DFT results

DD-RSH-CAM predicts that zinc on the indium site (site 2 of 6) in In6Se5S in P3m1, No. 156 (on 1 of 18 sublattice sites) (remark: doubtful) has a net spin magnetic moment per cell of 1 μB.

r2SCAN predicts that chlorine on the selenium site in chalcopyrite CuBSe2 (on 1 of 16 sublattice sites) (remark: doubtful) has a net spin magnetic moment per cell of 0.333 μB and a largest local spin magnetic moment μ_spin of 0.061 μB.

r2SCAN gives a neutral bromine vacancy in Ba2F2BrI in P4mm, No. 99 (24-atom supercell) a net spin magnetic moment per cell of 1 μB and a largest local spin magnetic moment μ_spin of 0.021 μB.

r2SCAN gives zinc on the copper site in Cu2BaO2 in I41/amd, No. 141 (on 1 of 12 sublattice sites) (remark: doubtful: the moment doesn't fit the electron count, so bands are partly filled on this k-mesh) a net spin magnetic moment per cell of 0.779 μB and a largest local spin magnetic moment μ_spin of 0.087 μB.

rSCAN predicts that iridium on the tungsten site in scheelite WSrO4 (on 1 of 4 sublattice sites) has a net spin magnetic moment per cell of 1 μB and a largest local spin magnetic moment μ_spin of 0.449 μB.

r²SCAN+rVV10 gives a neutral native chlorine interstitial in TlScNa2Cl6 in R3, No. 146 (40-atom supercell) a net spin magnetic moment per cell of 1 μB and a largest local spin magnetic moment μ_spin of 0.264 μB.

PBEsol predicts that cadmium on the indium site in InScY2N4 in Pmm2, No. 25 (on 1 of 4 sublattice sites) (remark: doubtful) has a net spin magnetic moment per cell of 0.426 μB and a largest local spin magnetic moment μ_spin of 0.074 μB.

LDA predicts that a neutral Cs interstitial in CsLaIn2Br6 in R3 (30-atom cell) has a net spin magnetic moment per cell of 1 μB and a largest local spin magnetic moment μ_spin of 0.448 μB.

mBEEF gives Ni2B2ClF9 in P1 (far pair) (remark: not the ground state) a net spin magnetic moment per cell of 8 μB and a largest local spin magnetic moment μ_spin of 1.804 μB.

r²SCAN+SOC predicts that mercury on the lithium site (7-fold site) in CeLi3Sb2 in P-3m1, No. 164 (on 1 of 27 sublattice sites) (remark: doubtful: the moment doesn't fit the electron count, so bands are partly filled on this k-mesh) has a net spin magnetic moment per cell of 9.184 μB, a largest local spin magnetic moment μ_spin of 1.005 μB and a largest single-atom μ_orb (magnitude) of 0.208 μB.

N12 gives gold on the indium site in rh-In2O3 (25% Au doping) a net spin magnetic moment per cell of 2 μB and a largest local spin magnetic moment μ_spin of 0.789 μB.

PBEsol gives a neutral lithium vacancy (site 2 of 2) in AlTlLi2Se4 in I-4, No. 82 (32-atom supercell) a net spin magnetic moment per cell of 0.975 μB and a largest local spin magnetic moment μ_spin of 0.120 μB.